Computed values

compound & case & functional & remark & result \\
\hline
amorphous HfSiO$_{4}$ network & one He atom, at one cell's bottleneck, in a ring of 3 Hf, 4 Si and 7 O atoms, centred 1.92 Å from the nearest atom of the undisturbed glass, closest contact He to O 2.16 Å & transition-state theory on r²SCAN+rVV10 & not checked against measurements; a learned potential made the glass; uncertain by an order of magnitude or more; a real film may be far more permeable & log₁₀ gas permeability in mol·m/(m²·s·Pa), that cell, dilute limit, 25 °C -26.0; log₁₀ gas permeability in mol·m/(m²·s·Pa), that cell, dilute limit, 200 °C -21.3; log₁₀ gas permeability in mol·m/(m²·s·Pa), that cell, dilute limit, 400 °C -19.0; log₁₀ gas permeability in mol·m/(m²·s·Pa), that cell, dilute limit, 900 °C -16.6 \\
organosilicate glass (SiCOH) with CH3/Si = 1/3 (Si$_{30}$C$_{10}$O$_{55}$H$_{30}$ model) & one HCl molecule & transition-state theory on r²SCAN+rVV10 & not checked against measurements; the glass is a bond-switching model; may hold only below about 10^5 Pa; uncertain by an order of magnitude or more; a real film may be far more permeable; in some cells one of the path's saddles is unconfirmed, so the barrier may be too low, or the top is approximate, as no saddle converged, or what the saddle joins is unconfirmed, or a lower path may be missing & common logarithm of the infinite-dilution permeability in mol m⁻¹ s⁻¹ Pa⁻¹ at T = 25 °C (median of 5 supercells) -22.7 \\
amorphous SiO$_{2}$ (OH/Si = 1/6, modeled as Si$_{36}$O$_{75}$H$_{6}$) & one H2 molecule & transition-state theory on rev-vdW-DF2 on r²SCAN+rVV10 geometries & not checked against measurements; the glass is a bond-switching model; uncertain by an order of magnitude or more; a real film may be far more permeable & common logarithm of the infinite-dilution permeability in mol m⁻¹ s⁻¹ Pa⁻¹ at T = 25 °C (median of 5 supercells) -21.4; common logarithm of the infinite-dilution permeability in mol m⁻¹ s⁻¹ Pa⁻¹ at T = 200 °C (median of 5 supercells) -18.4; common logarithm of the infinite-dilution permeability in mol m⁻¹ s⁻¹ Pa⁻¹ at T = 400 °C (median of 5 supercells) -16.9 \\
amorphous hydrogenated silicon carbonitride (a-SiCN:H) containing 39 at.% hydrogen (Si$_{36}$N$_{22}$C$_{28}$H$_{54}$ model) & one HCl molecule & transition-state theory on PBE0-D3(BJ) on r²SCAN+rVV10 geometries & not checked against measurements; the glass is a bond-switching model; for the intact gas, which may also react with the glass; uncertain by an order of magnitude or more; a real film may be far more permeable; in some cells what the saddle joins is unconfirmed, or the top is approximate, as no saddle converged, or the gas reacts beyond the saddle, or one of the path's saddles is unconfirmed, so the barrier may be too low & common logarithm of the infinite-dilution permeability in mol m⁻¹ s⁻¹ Pa⁻¹ at T = 200 °C (median of 5 supercells) -21.9; common logarithm of the infinite-dilution permeability in mol m⁻¹ s⁻¹ Pa⁻¹ at T = 400 °C (median of 5 supercells) -19.8 \\
hydrogenated amorphous silicon carbide (SiC:H) with 42% H (modelled as Si40C44H60) & one H2 molecule, at one cell's bottleneck, centred 1.23 Å from the nearest atom of the undisturbed glass, closest contact H to H 1.76 Å & transition-state theory on r²SCAN+rVV10 & not checked against measurements; the glass is a bond-switching model; uncertain by an order of magnitude or more; a real film may be far more permeable & log₁₀ gas permeability in mol·m/(m²·s·Pa), that cell, dilute limit, 25 °C -20.3; log₁₀ gas permeability in mol·m/(m²·s·Pa), that cell, dilute limit, 200 °C -17.6; log₁₀ gas permeability in mol·m/(m²·s·Pa), that cell, dilute limit, 400 °C -16.2 \\
a-Si:H with 10 at.% H (H$_{12}$Si$_{108}$ model) & one NO molecule, at one cell's bottleneck, centred 1.35 Å from the nearest atom of the undisturbed glass, closest contact O to H 2.09 Å & transition-state theory on r²SCAN+rVV10 & not checked against measurements; a learned potential made the glass; the search can miss sites where the gas takes an electron or reacts; for the intact gas, which may also react with the glass; the gas reacts beyond the saddle; uncertain by an order of magnitude or more; a real film may be far more permeable & log₁₀ gas permeability in mol·m/(m²·s·Pa), that cell, dilute limit, 25 °C -36.5; log₁₀ gas permeability in mol·m/(m²·s·Pa), that cell, dilute limit, 200 °C -28.7; log₁₀ gas permeability in mol·m/(m²·s·Pa), that cell, dilute limit, 400 °C -24.7 \\
amorphous Si4O5N2 & one Xe atom, at one cell's bottleneck, in a ring of 7 Si, 2 N and 5 O atoms, centred 1.6 Å from the nearest atom of the undisturbed glass, closest contact Xe to O 2.56 Å & transition-state theory on r²SCAN+rVV10 & not checked against measurements; a learned potential made the glass; uncertain by an order of magnitude or more; a real film may be far more permeable & log₁₀ gas permeability in mol·m/(m²·s·Pa), that cell, dilute limit, 25 °C -106.8; log₁₀ gas permeability in mol·m/(m²·s·Pa), that cell, dilute limit, 200 °C -72.8; log₁₀ gas permeability in mol·m/(m²·s·Pa), that cell, dilute limit, 400 °C -55.5; log₁₀ gas permeability in mol·m/(m²·s·Pa), that cell, dilute limit, 900 °C -38.0 \\
densified SiO$_{2}$ glass & one Ar atom, at one cell's bottleneck, in a ring of 8 Si and 8 O atoms, centred 1.9 Å from the nearest atom of the undisturbed glass, closest contact Ar to O 2.49 Å & transition-state theory on r²SCAN+rVV10 & not checked against measurements; the glass is a bond-switching model; uncertain by an order of magnitude or more; a real film may be far more permeable & log₁₀ gas permeability in mol·m/(m²·s·Pa), that cell, dilute limit, 25 °C -41.0; log₁₀ gas permeability in mol·m/(m²·s·Pa), that cell, dilute limit, 200 °C -31.1; log₁₀ gas permeability in mol·m/(m²·s·Pa), that cell, dilute limit, 400 °C -26.1; log₁₀ gas permeability in mol·m/(m²·s·Pa), that cell, dilute limit, 900 °C -21.0 \\
hydrogenated amorphous carbon (a-C:H) with 36% H (modelled as C96H54) & one H2 molecule, at one cell's bottleneck, centred 1.69 Å from the nearest atom of the undisturbed glass, closest contact H to H 1.77 Å & transition-state theory on r²SCAN+rVV10 & this method missed its lab check on average over such films; the glass is a bond-switching model; uncertain by an order of magnitude or more; a real film may be far more permeable & log₁₀ gas permeability in mol·m/(m²·s·Pa), that cell, dilute limit, 25 °C -25.3; log₁₀ gas permeability in mol·m/(m²·s·Pa), that cell, dilute limit, 200 °C -20.9; log₁₀ gas permeability in mol·m/(m²·s·Pa), that cell, dilute limit, 400 °C -18.6 \\
hydrogen-free a-SiOC containing 9 at.% carbon (Si$_{42}$C$_{10}$O$_{64}$ cell) & one NH3 molecule, at one cell's bottleneck, in a ring of 9 Si and 9 O atoms, centred 2.39 Å from the nearest atom of the undisturbed glass, closest contact H to O 2.17 Å & transition-state theory on r²SCAN+rVV10 & not checked against measurements; the glass is a bond-switching model; for the intact gas, which may also react with the glass; uncertain by an order of magnitude or more; a real film may be far more permeable & log₁₀ gas permeability in mol·m/(m²·s·Pa), that cell, dilute limit, 200 °C -16.1; log₁₀ gas permeability in mol·m/(m²·s·Pa), that cell, dilute limit, 400 °C -15.8; log₁₀ gas permeability in mol·m/(m²·s·Pa), that cell, dilute limit, 900 °C -15.4 \\
BSG oxide with a 4:15 B-to-Si atomic ratio (simulation cell Si$_{30}$B$_{8}$O$_{72}$) & one Ar atom & transition-state theory on r²SCAN+rVV10 & not checked against measurements; the glass is a bond-switching model; uncertain by an order of magnitude or more; a real film may be far more permeable & common logarithm of the infinite-dilution permeability in mol m⁻¹ s⁻¹ Pa⁻¹ at T = 200 °C (median of 5 supercells) -23.7; common logarithm of the infinite-dilution permeability in mol m⁻¹ s⁻¹ Pa⁻¹ at T = 400 °C (median of 5 supercells) -20.8; common logarithm of the infinite-dilution permeability in mol m⁻¹ s⁻¹ Pa⁻¹ at T = 900 °C (median of 5 supercells) -17.9 \\
amorphous TiO2 & one H2 molecule, at one cell's bottleneck, in a ring of 5 Ti and 5 O atoms, centred 1.64 Å from the nearest atom of the undisturbed glass, closest contact H to O 1.85 Å & transition-state theory on r²SCAN+rVV10 & not checked against measurements; a learned potential made the glass; for the intact gas, which may also react with the glass; a lower path may be missing; uncertain by an order of magnitude or more; a real film may be far more permeable & log₁₀ gas permeability in mol·m/(m²·s·Pa), that cell, dilute limit, 25 °C -45.3; log₁₀ gas permeability in mol·m/(m²·s·Pa), that cell, dilute limit, 200 °C -33.6; log₁₀ gas permeability in mol·m/(m²·s·Pa), that cell, dilute limit, 400 °C -27.7 \\
amorphous HfO$_{2}$ network & one H2 molecule & transition-state theory on PBE0-D3(BJ) on r²SCAN+rVV10 geometries & not checked against measurements; a learned potential made the glass; for the intact gas, which may also react with the glass; uncertain by an order of magnitude or more; a real film may be far more permeable; in some cells the gas reacts beyond the saddle, or a lower path may be missing & common logarithm of the infinite-dilution permeability in mol m⁻¹ s⁻¹ Pa⁻¹ at T = 25 °C (median of 5 supercells) -47.3; common logarithm of the infinite-dilution permeability in mol m⁻¹ s⁻¹ Pa⁻¹ at T = 200 °C (median of 5 supercells) -34.9; common logarithm of the infinite-dilution permeability in mol m⁻¹ s⁻¹ Pa⁻¹ at T = 400 °C (median of 5 supercells) -28.7 \\
PSG with a cation fraction P/(P + Si) of 1/9 (model Si$_{32}$P$_{4}$O$_{74}$) & one NH3 molecule, at one cell's bottleneck, in a ring of 8 Si and 8 O atoms, centred 1.89 Å from the nearest atom of the undisturbed glass, closest contact H to O 1.95 Å & transition-state theory on r²SCAN+rVV10 & not checked against measurements; the glass is a bond-switching model; may hold only below about 10^3 Pa; a lower path may be missing; uncertain by an order of magnitude or more; a real film may be far more permeable & log₁₀ gas permeability in mol·m/(m²·s·Pa), that cell, dilute limit, 25 °C -26.2 \\
Si$_{40}$O$_{40}$N$_{18}$C$_{10}$H$_{14}$ model of amorphous SiOCN with 11 at.% hydrogen & one HCl molecule, at one cell's bottleneck, centred 1.96 Å from the nearest atom of the undisturbed glass, closest contact H to O 2.07 Å & transition-state theory on r²SCAN+rVV10 & not checked against measurements; the glass is a bond-switching model; may hold only below about 10^3 Pa; for the intact gas, which may also react with the glass; uncertain by an order of magnitude or more; a real film may be far more permeable & log₁₀ gas permeability in mol·m/(m²·s·Pa), that cell, dilute limit, 25 °C -18.6 \\
amorphous HfAl2O5 & one He atom, at one cell's bottleneck, in a ring of 2 Al, 2 Hf and 4 O atoms, centred 1.59 Å from the nearest atom of the undisturbed glass, closest contact He to O 1.99 Å & transition-state theory on r²SCAN+rVV10 & not checked against measurements; a learned potential made the glass; uncertain by an order of magnitude or more; a real film may be far more permeable & log₁₀ gas permeability in mol·m/(m²·s·Pa), that cell, dilute limit, 25 °C -42.4; log₁₀ gas permeability in mol·m/(m²·s·Pa), that cell, dilute limit, 200 °C -31.6; log₁₀ gas permeability in mol·m/(m²·s·Pa), that cell, dilute limit, 400 °C -26.2 \\